Relaxed structures from a DFT study of Sb on Zn's site in MgZn3Se4 (P-43m)

They can include metastable forms and reference structures, such as a clean host or a free molecule. Learned potentials proposed many of the starting structures, and made any amorphous part.

A periodic cell (Mg12SbSe48Zn35, atomic moments summing to 0.5 μB), relaxed in r2SCAN:
96
Lattice="5.7376 11.4751 5.7376 5.7376 5.7376 -11.4751 -5.7376 11.4751 -5.7376" pbc="T T T"
Se 1.453 15.737 -12.932
Se 4.27 18.668 -12.94
Mg 5.732 11.473 -11.474
Zn 2.873 14.334 -11.489
Mg -0.049 17.25 -11.515
Zn 2.947 20.033 -11.375
Se 3.916 10.221 -10.201
Se 1.418 13.002 -10.035
Se 4.268 15.736 -10.015
Se -1.49 15.772 -10.019
Se 1.457 18.667 -10.006
Se 4.302 21.497 -9.97
Se 7.21 24.428 -10
Sb 6.157 9.048 -9.049
Zn -2.848 11.488 -8.626
Zn 2.718 11.559 -8.553
Zn 5.73 14.34 -8.612
Zn -0.004 14.408 -8.643
Zn 2.866 17.199 -8.617
Zn 8.602 17.201 -8.608
Zn 5.73 20.061 -8.607
Zn 2.865 22.962 -8.594
Zn 5.726 25.814 -8.605
Zn 2.864 5.75 -8.548
Se -1.399 12.944 -7.275
Se 7.157 21.489 -7.254
Se 4.243 7.225 -7.224
Se 1.437 9.989 -7.188
Se 4.25 12.943 -7.21
Se 7.197 15.734 -7.207
Se 1.468 15.751 -7.206
Se 4.265 18.664 -7.215
Se 9.987 18.685 -7.198
Se 1.469 21.477 -7.212
Se 4.254 24.432 -7.193
Se 7.456 10.244 -6.942
Zn 2.877 8.56 -5.756
Zn -2.787 14.335 -5.83
Zn 8.464 20.027 -5.799
Zn 2.877 20.077 -5.754
Zn 2.848 2.88 -5.728
Mg -0.012 11.472 -5.736
Mg 5.693 11.537 -5.656
Zn 2.853 14.346 -5.732
Zn 8.605 14.354 -5.729
Mg -0.007 17.211 -5.742
Mg 5.715 17.188 -5.736
Mg 5.728 22.953 -5.743
Se -4.014 12.666 -4.495
Se 1.463 7.193 -4.268
Se -1.427 9.953 -4.283
Se 4.251 9.99 -4.268
Se 1.461 12.935 -4.27
Se -1.481 15.74 -4.265
Se 4.252 15.733 -4.263
Se 7.166 18.647 -4.258
Se 1.472 18.675 -4.294
Se 4.271 21.477 -4.283
Se 7.205 12.981 -4.234
Se 9.987 15.75 -4.246
Zn -2.86 5.743 -2.862
Zn 2.852 5.736 -2.874
Zn 0.02 8.581 -2.876
Zn 5.732 8.604 -2.871
Zn 2.858 11.461 -2.87
Zn 0 14.339 -2.876
Zn 2.855 17.207 -2.875
Zn -2.766 17.317 -2.861
Zn 0.044 20.112 -2.91
Zn 5.716 20.073 -2.868
Zn -2.791 11.349 -2.824
Zn 5.717 14.353 -2.843
Se 1.463 4.254 -1.468
Se -1.455 7.217 -1.482
Se 4.261 7.201 -1.469
Se 1.463 9.999 -1.47
Se 4.251 12.935 -1.468
Se 1.455 15.743 -1.473
Se 7.177 15.741 -1.455
Se 4.255 18.663 -1.47
Se 1.502 21.482 -1.509
Se -1.39 18.762 -1.45
Zn 2.868 8.612 -0.008
Mg 0.011 11.465 0.006
Mg 5.737 11.476 -0.011
Zn 2.857 14.344 -0.006
Mg 0.011 17.22 0.008
Mg 5.726 17.209 0.011
Zn 2.861 20.073 -0.012
Se 1.475 7.207 1.473
Se 4.27 10.013 1.459
Se 1.471 12.939 1.471
Se 7.196 12.94 1.469
Se 4.252 15.735 1.472
Zn 5.726 14.339 2.864
Mg 5.694 11.395 5.68

A periodic cell (Mg12SbSe48Zn35, charge +2, atomic moments summing to 0.7 μB), relaxed in r2SCAN:
96
Lattice="5.7376 11.4751 5.7376 5.7376 5.7376 -11.4751 -5.7376 11.4751 -5.7376" pbc="T T T"
Se 4.25 12.944 -12.959
Se 1.466 15.721 -12.944
Zn 2.878 14.335 -11.467
Mg 0.056 17.129 -11.394
Zn 2.965 19.978 -11.37
Se 4.145 10.107 -10.116
Se 1.456 12.942 -10.021
Se -1.487 15.72 -9.993
Se 4.27 15.734 -10.014
Se 1.468 18.663 -9.98
Se 4.287 21.482 -9.994
Sb 5.74 8.595 -8.608
Zn 0.002 14.335 -8.605
Zn 5.737 14.359 -8.609
Zn 2.884 17.178 -8.589
Zn 5.739 20.045 -8.606
Zn 0.007 20.075 -8.571
Zn 2.863 22.935 -8.595
Zn 5.732 25.785 -8.606
Zn 2.791 11.562 -8.524
Se 1.462 9.994 -7.206
Se -1.457 12.919 -7.222
Se 4.279 12.952 -7.202
Se 1.469 15.721 -7.21
Se 7.209 15.739 -7.213
Se 4.27 18.664 -7.209
Se 1.475 21.471 -7.2
Se 7.193 21.484 -7.225
Se 4.265 24.409 -7.206
Se 4.146 7.086 -7.091
Se 7.333 10.102 -7.097
Zn 8.591 14.335 -5.751
Zn -2.77 14.418 -5.832
Zn 8.507 19.982 -5.841
Mg 0.002 11.472 -5.731
Mg 5.689 11.537 -5.658
Zn 2.857 14.34 -5.724
Mg 0.024 17.207 -5.745
Mg 5.721 17.187 -5.745
Zn 2.875 20.064 -5.743
Mg 5.724 22.936 -5.742
Zn 2.863 25.791 -5.732
Zn 2.784 8.673 -5.634
Se -4.131 12.825 -4.378
Se 1.452 7.18 -4.257
Se -1.454 9.979 -4.285
Se 1.472 12.926 -4.268
Se 7.221 12.95 -4.252
Se -1.447 15.734 -4.265
Se 4.268 15.725 -4.268
Se 10.011 15.722 -4.272
Se 1.478 18.668 -4.276
Se 7.188 18.669 -4.267
Se 4.269 21.47 -4.274
Se 4.275 9.995 -4.246
Zn 2.88 5.737 -2.863
Zn 0.003 8.595 -2.864
Zn 0.04 14.34 -2.862
Zn 5.715 14.327 -2.859
Zn 8.514 17.106 -2.943
Zn 2.867 17.197 -2.88
Zn -2.779 17.301 -2.948
Zn 0.016 20.067 -2.89
Zn 5.705 20.074 -2.866
Zn 2.865 22.934 -2.888
Zn -2.767 11.369 -2.786
Zn 2.857 11.467 -2.849
Se 1.465 4.261 -1.482
Se 4.274 7.189 -1.465
Se 1.469 9.985 -1.471
Se -1.442 12.931 -1.465
Se 4.267 12.922 -1.465
Se 1.482 15.733 -1.467
Se 7.189 15.719 -1.452
Se -1.448 18.685 -1.458
Se 4.265 18.666 -1.473
Se 1.488 21.458 -1.483
Mg 0.051 5.802 -0.072
Zn 2.883 8.601 -0.012
Mg 0.026 11.453 0.011
Mg 5.738 11.458 0.001
Zn 2.872 14.322 -0.005
Mg 0.02 17.197 -0.003
Mg 5.719 17.201 -0.004
Zn 2.867 20.053 -0.007
Se 1.465 7.213 1.466
Se 4.274 9.984 1.464
Se 1.475 12.932 1.468
Se 7.202 12.931 1.47
Se 4.267 15.729 1.465
Se 1.469 18.675 1.469
Zn 2.872 11.45 2.843
Zn 5.736 14.336 2.844
Zn 2.873 17.199 2.845
Se 4.273 12.929 4.25
Mg 5.69 11.392 5.662

A periodic cell (Mg6SbSe24Zn17, charge -1), relaxed in r2SCAN with forces of up to 0.17 eV/Å left:
48
Lattice="-5.7376 -5.7376 5.7376 -5.7376 5.7376 5.7376 -5.7376 0 -11.4751" pbc="T T T"
Se -7.682 1.233 -7.014
Mg -5.637 0.217 -5.917
Zn -8.577 -2.756 -5.767
Zn -8.807 2.944 -5.738
Se -9.801 -4.425 -4.421
Se -7.146 -1.355 -4.344
Se -10.135 1.509 -4.265
Zn -8.537 0.15 -2.995
Zn -5.804 -2.783 -2.879
Zn -11.548 2.898 -2.86
Zn -2.92 0.009 -2.799
Sb -11.08 -3.311 -2.262
Se -7.227 -4.241 -1.499
Se -13.02 1.512 -1.509
Se -7.199 1.581 -1.499
Se -10.012 4.261 -1.511
Se -4.348 -1.43 -1.432
Se -9.7 -1.105 -1.258
Zn -8.645 -2.903 0.006
Mg -5.864 0.026 -0.003
Mg -0.1 0.048 0.024
Mg -11.53 0.104 -0.019
Zn -8.655 2.893 -0.004
Se -12.917 -1.521 1.364
Se -4.397 1.512 1.422
Se -9.996 -4.252 1.539
Se -7.249 -1.445 1.528
Se -1.566 -1.423 1.493
Se -10.071 1.549 1.488
Se -7.28 4.323 1.472
Zn -11.461 -2.816 2.841
Zn -14.261 -0.085 2.848
Zn -3.132 -0.05 2.811
Zn -5.866 -2.854 2.938
Zn -8.658 0.055 2.853
Zn -5.814 2.901 2.853
Se -10.097 -1.368 4.234
Se -4.403 4.343 4.244
Se -7.323 -4.227 4.341
Se -4.423 -1.489 4.324
Se -7.287 1.539 4.26
Zn -8.726 -2.731 5.742
Zn -8.682 2.902 5.749
Mg -5.901 0.025 5.764
Mg -11.535 0.058 5.752
Se -7.413 -1.355 7.157
Se -10.134 1.566 7.22
Zn -8.727 0.054 8.534

A periodic cell (Mg6SbSe24Zn17, charge -1), relaxed in r2SCAN with forces of up to 0.13 eV/Å left:
48
Lattice="-5.7376 -5.7376 5.7376 -5.7376 5.7376 5.7376 -5.7376 0 -11.4751" pbc="T T T"
Se -10.035 -1.509 -7.145
Se -7.432 1.25 -7.013
Zn -8.608 -2.915 -5.668
Mg -5.693 -0.047 -5.73
Zn -8.666 2.889 -5.698
Se -9.891 -4.377 -4.301
Se -7.17 -1.473 -4.253
Se -10.061 1.462 -4.202
Zn -2.846 -0.032 -2.875
Zn -8.49 0.07 -2.906
Zn -11.487 2.926 -2.854
Zn -14.388 0.053 -2.795
Sb -11.913 -2.271 -2.367
Se -4.263 -1.473 -1.474
Se -7.124 1.526 -1.468
Se -12.96 1.563 -1.493
Se -9.969 4.273 -1.481
Se -9.597 -1.233 -1.203
Mg -11.617 -0.133 -0.162
Mg -17.154 0.021 0.029
Mg -5.742 -0.018 -0.006
Zn -8.648 2.818 -0.009
Zn -8.441 -2.932 0.062
Se -9.957 -4.288 1.448
Se -1.474 -1.462 1.437
Se -10.102 1.436 1.406
Se -7.221 4.247 1.433
Se -12.931 -1.541 1.49
Se -7.159 -1.443 1.543
Se -4.269 1.446 1.466
Zn -11.421 -2.873 2.827
Zn -14.287 -0.024 2.819
Zn -8.651 0.05 2.812
Zn -5.757 2.868 2.833
Zn -5.762 -2.852 2.936
Zn -2.93 -0.11 2.851
Zn -11.459 2.851 2.865
Se -10.02 -1.449 4.203
Se -7.235 1.503 4.223
Se -7.216 -4.3 4.285
Se -12.883 1.425 4.273
Se -4.315 4.247 4.253
Zn -8.681 -2.908 5.658
Mg -5.731 0.063 5.694
Zn -8.621 2.859 5.747
Mg -11.437 -0.02 5.755
Se -7.509 -1.207 6.938
Se -10.07 1.529 7.234

A periodic cell (Mg6SbSe24Zn17, charge +3), relaxed in HSE06:
48
Lattice="-5.7376 -5.7376 5.7376 -5.7376 5.7376 5.7376 -5.7376 0 -11.4751" pbc="T T T"
Se -7.245 1.44 -7.174
Zn -8.519 -2.735 -5.84
Mg -5.64 -0.056 -5.667
Zn -8.697 3.002 -5.637
Se -9.97 -4.298 -4.303
Se -7.188 -1.47 -4.265
Se -10.018 1.468 -4.282
Zn -8.492 0.111 -2.97
Sb -11.475 -2.862 -2.865
Zn -2.869 -0.033 -2.869
Zn -11.476 2.876 -2.869
Zn -5.728 2.862 -2.817
Se -7.176 -4.255 -1.469
Se -4.27 -1.461 -1.462
Se -12.935 1.468 -1.455
Se -10.021 4.239 -1.454
Se -9.964 -1.434 -1.433
Se -7.21 1.467 -1.441
Mg -5.733 -0.013 -0.016
Zn -8.598 2.864 0.03
Zn -8.5 -3.005 0.125
Mg -11.532 0.069 0.088
Se -7.206 -1.448 1.449
Se -10.023 -4.27 1.507
Se -12.934 -1.459 1.498
Se -9.988 1.452 1.468
Se -4.301 1.483 1.47
Se -7.209 4.275 1.462
Zn -2.962 -0.096 2.709
Zn -5.749 -2.875 2.815
Zn -8.607 -0.015 2.868
Zn -11.415 2.862 2.875
Zn -5.799 2.862 2.862
Zn -14.253 -0.095 3.028
Se -7.19 -4.269 4.23
Se -4.283 -1.456 4.241
Se -10.01 -1.447 4.288
Se -7.227 1.452 4.27
Se -4.291 4.267 4.266
Zn -8.717 -3.006 5.608
Mg -5.686 0.068 5.652
Zn -8.617 2.865 5.705
Mg -5.839 5.681 5.668
Mg -11.482 -0.014 5.755
Se -7.253 -1.436 7.173
Se -10.004 1.467 7.177
Se -7.194 4.238 7.193
Zn -8.725 0.112 8.709

A periodic cell (Mg6SbSe24Zn17, charge +2, net moment 1 μB), relaxed in HSE06:
48
Lattice="-5.7376 -5.7376 5.7376 -5.7376 5.7376 5.7376 -5.7376 0 -11.4751" pbc="T T T"
Se -7.324 1.371 -7.093
Zn -8.537 -2.783 -5.807
Mg -5.677 -0.051 -5.659
Zn -8.693 2.956 -5.651
Se -9.905 -4.369 -4.365
Se -10.032 1.473 -4.251
Se -7.209 -1.471 -4.245
Sb -11.483 -2.864 -2.859
Zn -2.879 -0.016 -2.859
Zn -8.52 0.098 -2.92
Zn -11.484 2.894 -2.86
Se -7.197 -4.255 -1.458
Se -4.279 -1.448 -1.45
Se -12.934 1.472 -1.468
Se -10.019 4.266 -1.456
Se -9.904 -1.363 -1.359
Se -7.2 1.495 -1.444
Mg -5.746 0.005 0.002
Zn -8.604 2.882 0.022
Zn -8.522 -2.939 0.107
Mg -11.518 0.079 0.084
Se -10.015 -4.26 1.495
Se -12.933 -1.47 1.48
Se -1.476 -1.472 1.476
Se -7.205 -1.435 1.487
Se -10 1.491 1.485
Se -4.297 1.484 1.478
Se -7.217 4.288 1.471
Zn -2.964 -0.071 2.785
Zn -11.464 -2.865 2.897
Zn -5.767 -2.865 2.86
Zn -8.616 0.014 2.879
Zn -11.446 2.877 2.898
Zn -5.786 2.877 2.859
Zn -14.268 -0.071 2.971
Se -7.216 -4.261 4.262
Se -4.298 -1.469 4.278
Se -10.027 -1.434 4.272
Se -7.232 1.49 4.273
Se -4.286 4.267 4.265
Zn -8.71 -2.939 5.649
Mg -5.714 0.078 5.675
Zn -8.628 2.882 5.733
Mg -5.818 5.686 5.679
Mg -11.487 0.005 5.758
Se -7.328 -1.365 7.118
Se -10.031 1.495 7.201
Zn -8.711 0.097 8.676

A periodic cell (Mg6SbSe24Zn17, charge +1), relaxed in HSE06:
48
Lattice="-5.7376 -5.7376 5.7376 -5.7376 5.7376 5.7376 -5.7376 0 -11.4751" pbc="T T T"
Se -7.372 1.302 -7.049
Zn -8.542 -2.831 -5.786
Mg -5.704 -0.056 -5.664
Zn -8.686 2.904 -5.676
Se -9.866 -4.426 -4.404
Se -7.214 -1.482 -4.232
Se -10.04 1.467 -4.236
Sb -11.485 -2.857 -2.854
Zn -2.882 -0.014 -2.857
Zn -8.529 0.087 -2.886
Zn -11.485 2.893 -2.86
Zn -5.728 -2.86 -2.823
Se -7.208 -4.265 -1.452
Se -12.926 1.465 -1.483
Se -7.177 1.516 -1.453
Se -10.014 4.276 -1.462
Se -4.284 -1.445 -1.442
Se -9.84 -1.304 -1.297
Mg -5.755 0.013 0.009
Zn -8.606 2.886 0.009
Zn -8.526 -2.894 0.094
Mg -11.493 0.076 0.072
Se -12.924 -1.489 1.45
Se -10.002 -4.269 1.476
Se -1.481 -1.463 1.479
Se -7.19 -1.431 1.515
Se -10.005 1.514 1.494
Se -4.288 1.476 1.472
Se -7.216 4.293 1.466
Zn -2.966 -0.072 2.831
Zn -5.767 2.88 2.845
Zn -11.454 -2.861 2.861
Zn -5.776 -2.868 2.894
Zn -14.269 -0.07 2.921
Zn -8.615 0.032 2.879
Se -10.042 -1.427 4.245
Se -7.232 -4.271 4.281
Se -4.308 -1.493 4.304
Se -7.225 1.513 4.265
Se -4.278 4.257 4.251
Zn -8.706 -2.894 5.662
Mg -5.732 0.076 5.684
Zn -8.627 2.885 5.747
Mg -5.789 5.683 5.684
Mg -11.483 0.01 5.753
Se -7.383 -1.311 7.055
Se -10.052 1.511 7.209
Zn -8.696 0.082 8.638

A periodic cell (Mg6SbSe24Zn17, net moment 1 μB), relaxed in HSE06:
48
Lattice="-5.7376 -5.7376 5.7376 -5.7376 5.7376 5.7376 -5.7376 0 -11.4751" pbc="T T T"
Zn -8.639 0.001 -8.533
Se -7.222 1.468 -7.231
Se -10.029 -1.488 -7.138
Zn -8.528 -2.879 -5.782
Mg -5.798 0.022 -5.761
Zn -8.62 2.806 -5.779
Se -9.799 -4.525 -4.447
Se -4.279 1.422 -4.265
Se -10.015 1.457 -4.255
Se -7.209 -1.468 -4.248
Sb -11.071 -2.413 -3.279
Zn -8.532 0.077 -2.857
Zn -11.46 2.879 -2.887
Zn -5.741 -2.846 -2.834
Zn -2.891 -0.024 -2.841
Se -7.213 -4.275 -1.455
Se -12.907 1.442 -1.513
Se -4.293 -1.459 -1.423
Se -7.158 1.525 -1.444
Se -10.033 4.262 -1.437
Se -9.764 -1.256 -1.182
Mg -5.782 -0.014 0.028
Zn -8.618 2.872 0.015
Zn -8.527 -2.93 0.126
Mg -11.521 0.053 0.086
Se -12.942 -1.532 1.439
Se -1.52 -1.478 1.517
Se -4.323 1.428 1.498
Se -10.019 1.504 1.509
Se -7.227 4.28 1.478
Se -7.205 -1.445 1.558
Zn -11.456 -2.871 2.831
Zn -14.273 -0.12 2.931
Zn -8.625 0.035 2.912
Zn -5.773 2.865 2.861
Zn -5.78 -2.846 2.952
Se -10.075 -1.44 4.236
Se -7.254 -4.277 4.313
Se -7.221 1.499 4.297
Se -4.325 4.241 4.288
Zn -8.773 -2.925 5.689
Mg -5.826 5.665 5.734
Mg -11.494 0.002 5.761
Mg -5.772 0.007 5.763
Zn -8.637 2.862 5.778
Se -7.566 -1.27 7.02
Se -10.105 1.523 7.236
Zn -8.762 0.07 8.675

A periodic cell (Mg6SbSe24Zn17, charge -1), relaxed in HSE06:
48
Lattice="-5.7376 -5.7376 5.7376 -5.7376 5.7376 5.7376 -5.7376 0 -11.4751" pbc="T T T"
Se -7.453 1.238 -7.101
Zn -8.545 -2.805 -5.796
Mg -5.678 0.03 -5.778
Zn -8.69 2.895 -5.808
Se -9.771 -4.459 -4.419
Se -7.167 -1.433 -4.294
Se -10.054 1.513 -4.319
Se -4.242 1.389 -4.196
Zn -8.493 0.186 -2.982
Zn -5.714 -2.803 -2.864
Zn -11.473 2.9 -2.885
Zn -2.827 -0.032 -2.799
Sb -10.98 -3.153 -2.365
Se -12.947 1.498 -1.529
Se -7.107 1.592 -1.509
Se -9.96 4.288 -1.526
Se -4.303 -1.421 -1.414
Se -9.551 -1.014 -1.178
Zn -9.087 -3.409 -0.511
Mg -5.87 -0.022 0.041
Mg -0.041 0.011 -0.018
Mg -11.44 0.135 -0.027
Zn -8.59 2.886 -0.029
Se -12.823 -1.552 1.289
Se -7.282 -1.528 1.448
Se -4.332 1.48 1.408
Se -1.494 -1.447 1.46
Se -9.987 1.553 1.487
Se -7.2 4.299 1.457
Zn -11.375 -2.809 2.82
Zn -14.149 -0.153 2.779
Zn -3.034 -0.064 2.79
Zn -8.527 0.015 2.808
Zn -5.734 2.885 2.844
Zn -5.839 -2.78 2.88
Se -10.013 -1.375 4.217
Se -12.851 1.383 4.182
Se -7.234 -4.239 4.31
Se -4.34 -1.475 4.316
Se -7.213 1.536 4.252
Zn -8.667 -2.783 5.712
Mg -5.838 0.015 5.742
Zn -8.637 2.876 5.734
Mg -11.437 0.022 5.769
Se -7.341 -1.386 7.123
Se -10.078 1.567 7.227
Zn -8.646 0.048 8.504
Se -10.04 -1.407 9.963

A periodic cell (Mg6SbSe24Zn17, charge -2, net moment 1 μB), relaxed in HSE06:
48
Lattice="-5.7376 -5.7376 5.7376 -5.7376 5.7376 5.7376 -5.7376 0 -11.4751" pbc="T T T"
Se -10.035 -1.537 -7.154
Se -7.457 1.268 -7.217
Mg -5.691 0.108 -5.848
Zn -8.649 2.845 -5.822
Zn -8.563 -2.946 -5.747
Mg -11.44 5.723 -5.704
Se -7.123 -1.45 -4.379
Se -9.959 -4.302 -4.322
Se -10.073 1.483 -4.338
Se -4.246 1.353 -4.155
Zn -8.402 0.22 -3.095
Zn -5.735 -2.85 -2.906
Zn -11.489 2.874 -2.878
Zn -2.882 -0.091 -2.754
Sb -11.066 -2.636 -1.785
Se -7.067 1.699 -1.57
Se -12.914 1.423 -1.534
Se -9.991 4.296 -1.539
Se -4.358 -1.496 -1.388
Se -9.073 -0.807 -1.044
Zn -8.932 -3.249 -0.334
Mg -11.36 -0.085 -0.192
Zn -8.632 2.867 -0.054
Mg -6.048 -0.092 -0.041
Se -12.894 -1.49 1.32
Se -4.424 1.385 1.359
Se -10.03 1.484 1.443
Se -7.242 4.254 1.478
Se -7.247 -1.626 1.564
Zn -14.296 -0.038 2.711
Zn -11.346 -2.724 2.764
Zn -3.055 -0.097 2.763
Zn -8.546 0.007 2.808
Zn -5.739 2.835 2.839
Zn -5.791 -2.902 2.97
Se -12.889 1.374 4.179
Se -4.301 4.273 4.215
Se -7.245 -4.34 4.35
Se -9.991 -1.374 4.25
Se -7.213 1.48 4.274
Zn -8.692 -2.87 5.725
Mg -5.834 -0.087 5.752
Mg -11.496 -0.012 5.765
Zn -8.662 2.817 5.756
Se -7.282 -1.557 7.144
Se -10.061 1.457 7.249
Se -7.242 4.246 7.176
Zn -8.575 -0.066 8.503

A periodic cell (Mg6SbSe24Zn17, charge -3), relaxed in HSE06:
48
Lattice="-5.7376 -5.7376 5.7376 -5.7376 5.7376 5.7376 -5.7376 0 -11.4751" pbc="T T T"
Se -7.348 1.425 -7.358
Se -9.977 -1.498 -7.117
Mg -5.743 0.184 -5.872
Zn -8.579 2.856 -5.851
Zn -8.539 -2.986 -5.75
Se -9.939 -4.428 -4.453
Se -7.135 -1.428 -4.407
Se -10.03 1.501 -4.344
Se -4.246 1.383 -4.183
Zn -8.391 0.218 -3.055
Zn -5.757 -2.849 -2.936
Zn -11.479 2.878 -2.887
Zn -2.911 -0.069 -2.765
Sb -10.97 -2.341 -1.979
Se -7.035 1.793 -1.583
Se -12.862 1.41 -1.53
Se -10.033 4.322 -1.511
Se -4.394 -1.483 -1.399
Se -8.838 -0.773 -0.956
Zn -9.133 -3.294 -0.51
Mg -11.312 -0.214 -0.211
Mg -6.18 -0.124 -0.088
Zn -8.645 2.878 -0.064
Se -12.922 -1.463 1.346
Se -4.466 1.34 1.315
Se -1.523 -1.486 1.449
Se -10.039 1.474 1.428
Se -7.26 4.266 1.482
Se -7.214 -1.572 1.694
Zn -11.327 -2.665 2.721
Zn -14.328 -0.048 2.722
Zn -3.026 -0.023 2.789
Zn -5.739 2.813 2.798
Zn -8.535 0.064 2.857
Zn -5.761 -2.866 3.045
Se -12.921 1.394 4.173
Se -4.293 4.234 4.165
Se -10.011 -1.327 4.257
Se -7.198 1.524 4.319
Se -7.263 -4.339 4.359
Zn -8.758 -2.878 5.713
Mg -5.721 5.645 5.705
Mg -5.811 -0.082 5.785
Mg -11.532 0.024 5.771
Zn -8.694 2.851 5.769
Se -7.357 -1.526 7.095
Se -10.085 1.484 7.269
Zn -8.572 -0.036 8.519

A periodic cell (Mg6SbSe24Zn17, charge +3), relaxed in DD-RSH-CAM:
48
Lattice="-5.7376 -5.7376 5.7376 -5.7376 5.7376 5.7376 -5.7376 0 -11.4751" pbc="T T T"
Se -7.233 1.442 -7.176
Zn -8.517 -2.738 -5.84
Mg -5.638 -0.054 -5.668
Zn -8.699 2.999 -5.637
Se -9.981 -4.296 -4.299
Se -7.181 -1.464 -4.273
Se -10.022 1.457 -4.287
Se -12.925 4.243 -4.285
Zn -8.492 0.109 -2.969
Sb -11.476 -2.859 -2.87
Zn -2.869 -0.027 -2.869
Zn -11.476 2.87 -2.869
Zn -5.731 2.865 -2.812
Se -7.168 -4.26 -1.467
Se -4.272 -1.454 -1.457
Se -10.028 4.245 -1.451
Se -9.979 -1.44 -1.435
Se -12.932 1.457 -1.45
Se -7.209 1.46 -1.434
Mg -5.734 -0.012 -0.016
Zn -8.599 2.865 0.03
Zn -8.5 -3.005 0.124
Mg -11.534 0.064 0.087
Se -7.203 -1.441 1.442
Se -10.032 -4.269 1.502
Se -12.93 -1.455 1.491
Se -9.994 1.445 1.46
Se -4.309 1.478 1.466
Se -7.207 4.283 1.457
Zn -2.962 -0.093 2.71
Zn -5.746 -2.872 2.81
Zn -8.607 -0.015 2.868
Zn -11.413 2.865 2.873
Zn -5.801 2.864 2.864
Zn -14.253 -0.093 3.027
Se -7.182 -4.269 4.235
Se -4.286 -1.453 4.247
Se -10.013 -1.44 4.295
Se -7.221 1.444 4.278
Se -4.298 4.274 4.274
Zn -8.716 -3.006 5.611
Mg -5.684 0.063 5.654
Zn -8.616 2.865 5.706
Mg -5.841 5.684 5.67
Mg -11.482 -0.012 5.755
Se -7.239 -1.442 7.176
Se -10.006 1.46 7.171
Zn -8.724 0.109 8.707

A periodic cell (Mg6SbSe24Zn17, charge +2, net moment 1 μB), relaxed in DD-RSH-CAM with forces of up to 0.12 eV/Å left:
48
Lattice="-5.7376 -5.7376 5.7376 -5.7376 5.7376 5.7376 -5.7376 0 -11.4751" pbc="T T T"
Se -7.316 1.366 -7.089
Zn -8.537 -2.786 -5.806
Mg -5.676 -0.05 -5.66
Zn -8.692 2.953 -5.653
Se -9.914 -4.374 -4.369
Se -7.202 -1.465 -4.253
Se -10.039 1.464 -4.258
Sb -11.483 -2.865 -2.859
Zn -2.88 -0.014 -2.859
Zn -8.521 0.096 -2.919
Zn -11.484 2.893 -2.86
Se -7.19 -4.26 -1.453
Se -12.927 1.462 -1.462
Se -10.026 4.273 -1.451
Se -9.913 -1.36 -1.356
Se -4.286 -1.441 -1.443
Se -7.194 1.487 -1.436
Mg -5.746 0.006 0.002
Zn -8.604 2.883 0.021
Zn -8.523 -2.936 0.103
Mg -11.517 0.076 0.082
Se -10.022 -4.265 1.488
Se -12.926 -1.464 1.472
Se -1.469 -1.465 1.47
Se -7.199 -1.427 1.479
Se -10.006 1.484 1.476
Se -4.304 1.479 1.473
Se -7.211 4.296 1.465
Zn -2.964 -0.069 2.788
Zn -11.464 -2.864 2.898
Zn -5.766 -2.864 2.859
Zn -8.616 0.016 2.879
Zn -11.446 2.877 2.896
Zn -5.786 2.877 2.861
Zn -14.268 -0.069 2.969
Se -7.209 -4.266 4.269
Se -4.305 -1.464 4.286
Se -10.034 -1.426 4.28
Se -7.226 1.483 4.282
Se -4.293 4.273 4.272
Zn -8.708 -2.937 5.652
Mg -5.714 0.076 5.677
Zn -8.628 2.883 5.735
Mg -5.818 5.687 5.68
Mg -11.488 0.005 5.758
Se -7.318 -1.362 7.115
Se -10.037 1.487 7.193
Zn -8.709 0.095 8.674

A periodic cell (Mg6SbSe24Zn17, charge +1), relaxed in DD-RSH-CAM:
48
Lattice="-5.7376 -5.7376 5.7376 -5.7376 5.7376 5.7376 -5.7376 0 -11.4751" pbc="T T T"
Se -7.361 1.296 -7.045
Zn -8.543 -2.833 -5.785
Mg -5.703 -0.056 -5.664
Zn -8.685 2.902 -5.677
Se -9.877 -4.429 -4.407
Se -7.207 -1.477 -4.239
Se -10.047 1.46 -4.243
Sb -11.484 -2.858 -2.852
Zn -2.883 -0.013 -2.856
Zn -8.529 0.087 -2.887
Zn -11.485 2.893 -2.86
Zn -5.728 -2.86 -2.823
Se -12.919 1.457 -1.477
Se -10.02 4.283 -1.456
Se -7.202 -4.271 -1.446
Se -4.291 -1.438 -1.434
Se -7.171 1.509 -1.446
Se -9.85 -1.301 -1.295
Mg -5.755 0.013 0.01
Zn -8.606 2.886 0.008
Zn -8.527 -2.893 0.093
Mg -11.493 0.075 0.07
Se -12.917 -1.483 1.442
Se -10.009 -4.275 1.47
Se -1.474 -1.456 1.473
Se -7.184 -1.423 1.509
Se -10.012 1.508 1.486
Se -4.294 1.47 1.466
Se -7.21 4.299 1.46
Zn -2.965 -0.071 2.831
Zn -5.768 2.881 2.846
Zn -11.455 -2.86 2.862
Zn -5.776 -2.868 2.894
Zn -14.269 -0.068 2.92
Zn -8.616 0.034 2.88
Se -7.225 -4.278 4.288
Se -4.315 -1.487 4.311
Se -10.049 -1.419 4.252
Se -7.218 1.507 4.273
Se -4.284 4.263 4.258
Zn -8.704 -2.893 5.663
Mg -5.732 0.074 5.685
Zn -8.627 2.885 5.747
Mg -5.789 5.683 5.685
Mg -11.484 0.01 5.753
Se -7.37 -1.309 7.051
Se -10.058 1.503 7.202
Zn -8.694 0.08 8.638
